Computed values

DFT (PBE) gives CoFeBaAs$_2$ [I$\bar{4}$m2] (ε$_{biax}$ = +1.2% in the (100) plane) a volume of 20.2 Å³/atom.